Simulation summary

We ran r²SCAN+rVV10 on methoxytrimethylsilane adsorbed on methylated a-SiO<sub>2</sub> (SiOCH model) with 2.8 Si-CH<sub>3</sub> and 1.4 OH per nm² (simulation cell cross-section 1.45 nm²) (remark: one patch of a glass that a learned potential made; the slab may have a lower form) and found that its change in the cell's dipole moment on adsorption (positive if its positive end points outward) is 0.22 e Å, its zero-point correction to the adsorption energy is 0.06 eV and its harmonic entropy of adsorption (250 °C, 1 bar) is -192 J/(mol K).

We ran rev-vdW-DF2//r²SCAN+rVV10 on the etch step *RuO3 + *F → RuO3F(g) (the Ru is an adatom, and takes F from the terrace) on Ru(0001) + 1.0 F nm⁻² (terrace) (1.01 nm^2 surface supercell) (remark: not checked against measurements; a structure isn't fully relaxed; its electronic state is in doubt; other bonds change too) and found that its reverse barrier (from the adsorbed products) is 0.16 eV.

When a gallium–carbon defect pair (Ga<sub>Si</sub>–C<sub>i</sub>) in diamond cubic Si (charge state -1, Cs symmetry) is calculated with HSE06 at r²SCAN's lattice, the mean distance from C to 3 Si neighbours (for the defect's C, 64-site cell, one k-point) is 1.780 Å.

We ran r2SCAN on a Ga atom (bonded to 4 O; 3.64 Å from the defect) at an O vacancy holding one H (charge +1; as H on metal; the missing O was bonded to 2 In and 2 Zn; nearest metals Zn at 1.7 Å, Zn at 2.0 Å, In at 2.1 Å, In at 3.0 Å and In at 3.5 Å) in amorphous phase of InGaZnO<sub>4</sub> (270 K/ps quench) (remark: not checked against measurements; a learned potential made the glass; without the cell's charged background, about 0.2 eV higher per unit of positive charge; with the core hole its sign may differ) and found that its initial-state Ga 1s binding-energy shift (relative to its element's mean in the defect-free film) is -0.14 eV and its initial-state Ga 1s binding-energy shift (relative to the same atom without the defect) is 0.00 eV.

When *MoF<sub>6</sub> + *Si → *MoF<sub>5</sub> + *SiF on Mo(110) is calculated with rev-vdW-DF2 (remark: this method puts whole depositions too far uphill; an adsorbed state has a lower form, perhaps behind a barrier), the reaction energy (each species adsorbed separately) is -2.10 eV.

We ran DD-PBE0 on HSE06 geometries on Na on Hf's site in monoclinic HfO2 (space group P21/c) (charge -2, spin 1/2, about C1 symmetry, nucleus: Hf with 7 O at 2.04 to 2.26 Å, 4.01 Å from the atom with the most spin) (remark: this charge is never the stable one; the isotropic part lacks core polarization) and found that its isotropic ¹⁷⁷Hf hyperfine coupling a is 10.9 MHz and its axial ¹⁷⁷Hf hyperfine coupling b (A∥ = a + 2b) is 3.11 MHz.

We ran detailed balance with unit sticking on r²SCAN+rVV10//rev-vdW-DF2 on CpH adsorbed on Mo/Si-terminated tetragonal MoSi2(110) (remark: the same calculation in rev-vdW-DF2 missed its lab check on binding energies) and found that its log10 of the desorption rate constant in s⁻¹ (200 °C) is -1.4, its log10 of the desorption rate constant in s⁻¹ (300 °C) is 2.1 and its log10 of the desorption rate constant in s⁻¹ (400 °C) is 4.5.